When ordered In0.5Ga0.25Al0.25As in R3m is calculated with r²SCAN, the calculated largest energy gap near the Fermi level is 0.429 eV and the calculated energy gap between occupied and unoccupied states is 0.429 eV.
When the (100) surface plane of BaCdSbF in P4/nmm (9.3 Å thick layer) is calculated with HSE06@PBE, the calculated lowest direct band-gap energy E_dir is 1.291 eV.
When Cu replacing Ir (CuIr) in IrCo3Si4 in R3 (substituted fraction x = 1/4) is calculated with AM05 (remark: doubtful: it includes the strain energy of another functional's geometry), the substitutional energy is 1.44 eV.
When the (010) surface plane of Na3PN2O6 in Imm2 (15.7 Å thick layer) is calculated with r²SCAN, the surface energy γ is 0.26 J/m2.